crystal  system  theory  e²qQ/h for ¹¹B [MHz]  Voronoi atomic spin population ρ [electrons]  net s-electron spin within the atom's projector augmented-wave sphere [electrons]  N_p↑ − N_p↓ in the atom's PAW sphere [electrons]
c-BN  Si–vacancy defect pair (Si_B–Vac_N), charge -1, spin 1/2, about C1 symmetry, nucleus: B with 4 N at 1.55 to 1.57 Å, 2.48 Å from the atom with the most spin  HSE06  -0.13  0.015  0.003  0.010